Computed values

[hybrid DFT (HSE06)] molybdenum(IV) sulfide, S_Mo[0] center in a sheet, 36-atom simulation cell, biaxially strained in-plane by -2.4% (remark: doubtful): calculated widest DOS gap near the Fermi level EF = 0.811 eV
[DFT (LDA)] TaWCo6 (P-6m2), biaxially strained by +0.75% in the (0001) plane: cell parameter a = 5.070 Å, length of lattice vector c = 4.015 Å
[DFT-PBE] HfNbC2 (R-3m), N_C center, substituted fraction x = 1/14: cell parameter a = 3.216 Å, length of lattice vector c = 15.81 Å, doped-site bond distance d_avg, averaged over the 6 nearest neighbours = 2.296 Å, relative variation of the volume per atom = -0.323 %
[DFT-PBEsol] ordered Ge1.5Si1.5N4 (Pm), O_N center (site 3 of 8), substituted fraction x = 1/16: energy of substitution = 0.54 eV